First-principles data

When PtGe15Te8Se8 in P1 is calculated with r2SCAN, the net magnetic moment is 0.0 μB per atom. When Y2MoO6 in P212121 is calculated with r²SCAN, Reuss's bound at 300 K, the Reuss bulk modulus at 300 K by r2SCAN is 126.6 GPa. We ran r2SCAN on Mn2Fe3Al4 in P-3m1 (ISPIN = 1) and found that its calculated band gap is 0.0 eV. We ran r²SCAN+rVV10 on diarsenic trisulfide (010) in P21/c and found that its semilocal electron affinity is 3.90 eV and its semilocal ionisation energy is 5.80 eV.